At the r²SCAN+rVV10 level, CoMnSe3 (space group C2/m) shows a formation energy from the elements of -0.5 eV/atom.
According to r2SCAN, V5B6 (space group Cmmm) has a theoretical band-gap energy of 0.0 eV.